First-principles data

Calculations on the neutral C vacancy (next to 3 Si and 1 Ti) in trigonal TiSi₂NbC₄ (space group P3m1, No. 156) (supercell size: 32 atoms, reference: pure elements) with HSE (remark: doubtful: it includes the strain energy of another functional's geometry) yield a defect formation energy of 2.55 eV.